r²SCAN predicts that Cs2Ag2BeP2 (#12) has an electronic permittivity by r2SCAN of 4.40.